Formula	Space group	System	Method	Lowest ω_opt(Γ) (< 0 if imaginary) [cm⁻¹]
AlGaSc3N5	I4mm	-	MACE-MPA-0+D3(BJ) (machine-learned potential)	60.62
Bi2SSeTe	-	nanosheet, +0.75% in-plane biaxial strain	PBEsol	42.50
ZrNbN2	P4/mmm	-	PBEsol	159.3
VNbTi2N4	C2/m	-	GFN1-xTB (tight binding)	-77.17